Computed values

gaseous AlMe2(NCO)⁺, doublet, cation of: (isocyanato)dimethylaluminium by ωB97X-D3(BJ) -> shortest distance from the central aluminum atom to a ligand carbon atom 1.933 angstrom, center-to-ligand d_max(Al–C) 2.204 angstrom, aluminum–nitrogen distance 1.709 angstrom, bond angle ∠(C–Al–C) 105 deg, narrowest C–Al–N angle 110 deg, largest angle subtended at Al by C and N 146 deg
gaseous Al(C2H5)2Cp by PBE0-D3(BJ) -> minimum Al–C distance between the central atom and the ligands 1.981 angstrom, d_max(Al-C), central Al to ligand C 2.32 angstrom, IAO atomic charge at the Al center 1.11 e, Bader atomic charge at the Al centre 2.31 e
gaseous AlMe(iBu), name: isobutyl(methyl)aluminium by ωB97X-D3(BJ) -> shortest distance from the central aluminum atom to a ligand carbon atom 1.969 angstrom, center-to-ligand d_max(Al–C) 1.979 angstrom, bond angle ∠(C–Al–C) 115 deg
gaseous Al(MeCp)Me2⁻, doublet, rearranged, anion of: dimethyl(methylcyclopentadienyl)aluminium by ωB97X-D3(BJ) (remark: the ion is at best metastable) -> closest Al-C distance 1.992 angstrom
gaseous AlMe2(nBu)⁻, doublet, anion of: butyldimethylaluminium by ωB97X-D3(BJ) (remark: the ion is at best metastable) -> shortest distance from the central aluminum atom to a ligand carbon atom 2.013 angstrom, center-to-ligand d_max(Al–C) 2.019 angstrom, smallest C–Al–C valence angle 110 deg, widest angle at aluminum between two Al–C bonds 111 deg
gaseous AlMe2Br⁺, doublet, cation of: bromodimethylaluminium by ωB97X-D3(BJ) -> shortest distance from the central aluminum atom to a ligand carbon atom 1.926 angstrom, center-to-ligand d_max(Al–C) 2.236 angstrom, aluminum–bromine distance 2.177 angstrom, narrowest Br–Al–C angle 107 deg, largest angle subtended at Al by Br and C 147 deg, bond angle ∠(C–Al–C) 106 deg
gaseous Al2Me6 by PBE0-D3(BJ) -> minimum Al-C distance from the central atom to a ligand 1.956 angstrom, longest center-to-ligand Al-C distance 2.134 angstrom, IAO atomic charge at the Al center 1.09 e, Bader partial charge on the Al centre 2.34 e, interatomic distance between the two central atoms 2.583 angstrom
gaseous AlMe3(SMe2)⁺, doublet, cation of: (dimethyl sulfide)trimethylaluminium by ωB97X-D3(BJ) -> shortest distance from the central aluminum atom to a ligand carbon atom 1.934 angstrom, center-to-ligand d_max(Al–C) 2.346 angstrom, aluminum–sulfur distance 2.374 angstrom, smallest C–Al–C valence angle 100 deg, widest angle at aluminum between two Al–C bonds 136 deg, narrowest C–Al–S angle 96 deg
gaseous AlMe(CF3)⁺, singlet, rearranged, cation of: methyl(trifluoromethyl)aluminium by ωB97X-D3(BJ) -> closest Al-C distance 1.901 angstrom
gaseous Al(MeCp) by PBE0-D3(BJ) -> minimum Al–C distance between the central atom and the ligands 2.328 angstrom, d_max(Al-C), central Al to ligand C 2.351 angstrom, IAO atomic charge at the Al center 0.29 e, Bader atomic charge at the Al centre 0.79 e
gaseous AlMe2(OtBu)⁻, doublet, anion of: (tert-butoxo)dimethylaluminium by ωB97X-D3(BJ) (remark: the ion is at best metastable) -> shortest distance from the central aluminum atom to a ligand carbon atom 2.000 angstrom, center-to-ligand d_max(Al–C) 2.011 angstrom, aluminum–oxygen distance 1.775 angstrom, bond angle ∠(C–Al–C) 111 deg, narrowest C–Al–O angle 106 deg, largest angle subtended at Al by C and O 112 deg
gaseous AlMe2(nPr) by PBE0-D3(BJ) -> minimum Al-C distance from the central atom to a ligand 1.958 angstrom, longest center-to-ligand Al-C distance 1.968 angstrom, IAO atomic charge at the Al center 1.15 e, Bader partial charge on the Al centre 2.29 e
gaseous Al(allyl)3⁺, doublet, rearranged, cation of: tris(allyl)aluminium by ωB97X-D3(BJ) -> closest Al-C distance 1.940 angstrom
gaseous AlMePh⁺, singlet, cation of: methyl(phenyl)aluminium by ωB97X-D3(BJ) -> shortest distance from the central aluminum atom to a ligand carbon atom 1.884 angstrom, center-to-ligand d_max(Al–C) 1.905 angstrom, bond angle ∠(C–Al–C) 180 deg
gaseous AlCpH2, name: (cyclopentadienyl)dihydridoaluminium by ωB97X-D3(BJ) -> shortest distance from the central aluminum atom to a ligand carbon atom 2.228 angstrom, center-to-ligand d_max(Al–C) 2.335 angstrom, Al–H interatomic distance (central atom to ligand) 1.589 angstrom, θ_min(Cp–Al–H) 120 deg, maximum Cp–Al–H angle 127 deg, bond angle ∠(H–Al–H) 113 deg
gaseous AlMe3(CO)⁻, doublet, anion of: carbonyltrimethylaluminium by ωB97X-D3(BJ) -> shortest distance from the central aluminum atom to a ligand carbon atom 2.005 angstrom, center-to-ligand d_max(Al–C) 2.086 angstrom, smallest C–Al–C valence angle 105 deg, widest angle at aluminum between two Al–C bonds 113 deg
gaseous AlMe2(tBu)⁺, doublet, cation of: (tert-butyl)dimethylaluminium by ωB97X-D3(BJ) -> shortest distance from the central aluminum atom to a ligand carbon atom 1.920 angstrom, center-to-ligand d_max(Al–C) 2.219 angstrom, smallest C–Al–C valence angle 110 deg, widest angle at aluminum between two Al–C bonds 140 deg
gaseous AlMe2(acac)⁺, doublet, cation of: (acetylacetonato)dimethylaluminium by ωB97X-D3(BJ) -> shortest distance from the central aluminum atom to a ligand carbon atom 1.928 angstrom, center-to-ligand d_max(Al–C) 2.250 angstrom, Al–O interatomic distance (central atom to ligand) 1.766 angstrom, bond angle ∠(C–Al–C) 99 deg, narrowest C–Al–O angle 102 deg, largest angle subtended at Al by C and O 125 deg
gaseous AlMe3(SMe2)⁻, doublet, in loosely held pieces, anion of: (dimethyl sulfide)trimethylaluminium by ωB97X-D3(BJ) -> closest Al-C distance 2.003 angstrom, aluminum–sulfur distance 2.311 angstrom
gaseous Al(EtCp), name: (ethylcyclopentadienyl)aluminium by ωB97X-D3(BJ) -> shortest distance from the central aluminum atom to a ligand carbon atom 2.316 angstrom, center-to-ligand d_max(Al–C) 2.332 angstrom